When InBr2(CO)⁻ formation by electron attachment to gas-phase InBr3(CO) with loss of a neutral bromine atom is calculated with ωB97M-V//ωB97X-D3(BJ) (remark: not checked against measurements), the thermochemical threshold energy at 0 K is -0.02 eV.
We ran CCSD(T)//PBE0-D3(BJ) on the gas-phase reaction GeH3(tBu) → GeH4 + Me2C=CH2 (remark: not checked against measurements) and found that its activation enthalpy at 298 K (one step) is 402.6 kJ/mol.
When P adatom overlayer on Rh(111) (cell cross-section 1.01 nm^2) is calculated with rev-vdW-DF2, the mean formation energy per adsorbate (13.9 per nm², against PH3(g) and H2(g)) is -1.27 eV and the mean formation energy per adsorbate (15.9 per nm², against PH3(g) and H2(g)) is -1.09 eV.
We ran transition-state theory with Eckart tunneling on PBE0-D3(BJ)//ωB97X-D3(BJ) on the gas-phase reaction SiCl3(CH2CH2CH3) + HOSiH2OSiH2OH → SiCl2(CH2CH2CH3)(OSiH2OSiH2OH) + HCl (path: proton relay through the neighboring OH; second reactant: a molecular model of a pair of neighbouring silanols; surface modeled: silica) (remark: not checked against measurements; the direct proton transfer may be lower; part of the path wasn't followed, so the barrier may be higher) and found that its log10 of the rate constant in cm³ molecule⁻¹ s⁻¹ (100 °C, high-pressure limit) is -25.1, its log10 of the rate constant in cm³ molecule⁻¹ s⁻¹ (200 °C, high-pressure limit) is -23.5, its log10 of the rate constant in cm³ molecule⁻¹ s⁻¹ (300 °C, high-pressure limit) is -22.4 and its log10 of the rate constant in cm³ molecule⁻¹ s⁻¹ (400 °C, high-pressure limit) is -21.7.